Calculated properties

compound & system & functional & remark & result \\
\hline
Ru(acac)3* ⟶ Ru(CH$_{3}$C(O)CHC(CH$_{2}$)O)(acac)2* + H* over Ru(0001) at a precoverage of 23.9 B nm⁻² & 1.59 nm² cell, acac: acetylacetonate & RPBE//rev-vdW-DF2 & the surface itself rearranges; the layer rearranges into a lower form than its reference; the search may have missed a lower arrangement of the layer; the reactant is unbound in this method, so this means little & E$_{a}$ from the adsorbed reactant 1.40 eV \\
formation of CH$_{2}$CHCH$_{2}$* and H* from CH$_{3}$CHCH$_{2}$* on the Al/Co-terminated CoAl(110) slab with AlCl preadsorbed at a surface density of 6.6 nm⁻² & 0.91 nm² surface supercell & rev-vdW-DF2 & this method missed its lab check on clean surfaces' barriers; the layer rearranges into a higher form than its reference, and a lower one may exist & E$_{a}$ from the adsorbed reactant 1.39 eV; apparent activation barrier, referenced to the gas-phase reactant 0.89 eV; transition-state destabilisation relative to the clean surface, both energies referenced to the gas (positive = less stable) 1.76 eV \\
(CH$_{3}$)$_{3}$CN ligand loss, Mo((CH$_{3}$)$_{3}$CN)2(N(CH$_{3}$)$_{2}$)2* → Mo((CH$_{3}$)$_{3}$CN)(N(CH$_{3}$)$_{2}$)2* + (CH$_{3}$)$_{3}$CN*, on the (110) surface of molybdenum carrying 5.7 preadsorbed CH$_{3}$ per nm² & 1.75 nm² surface supercell & RPBE//rev-vdW-DF2 & getting through the layer probably has a higher barrier; the reactant is unbound in this method, so this means little & E$_{a}$ from the adsorbed reactant 4.44 eV \\
reaction Ni(tmeda)Cl2* → NiCl2* + tmeda* on Ni/Si-terminated NiSi(010) (axes b < a < c) & tmeda: tetramethylethylenediamine & r2SCAN+rVV10//rev-vdW-DF2 & the same calculation in rev-vdW-DF2 missed its lab check; the surface itself rearranges; may be bound too weakly, as this method favours another spin; it probably has a faster way to split; further bonds break past the saddle & E$_{a}$ from the adsorbed reactant 1.10 eV; apparent activation barrier, referenced to the gas-phase reactant -1.48 eV \\
reaction Mo((CH3)3CN)2(N(CH3)2)2* → Mo((CH3)3CN)2(N(CH3)2)* + N(CH3)2* on Mo/Si-terminated tetragonal MoSi2(110) & - & RPBE//rev-vdW-DF2 & only an estimate, as no saddle converged; the reactant is unbound in this method, so this means little & E$_{a}$ from the adsorbed reactant 0.29 eV \\
*CHCHCHCC → *CCHCHCC + *H over Ir(100) & - & rev-vdW-DF2 & this method missed its lab check & E$_{a}$ from the adsorbed reactant 1.18 eV \\
the reaction HCl* → Cl* + H* on Si-terminated CoSi2(111) precovered with 9.9 Cl per nm² & 1.12 nm² cell & optB88-vdW//rev-vdW-DF2 & the same calculation in rev-vdW-DF2 missed its lab check on clean surfaces' barriers; the surface itself rearranges; the layer rearranges into a lower form than its reference; the layer has a lower arrangement that the search missed; counts from the reactant's rearranged layer; may include a further rebuilding of the surface & E$_{a}$ from the adsorbed reactant 1.17 eV \\
reaction PH* → H* + P* on Al/Cu-terminated η2-CuAl(001) (axes b < c < a) & - & rev-vdW-DF2 & this method missed its lab check & E$_{a}$ from the adsorbed reactant 0.48 eV \\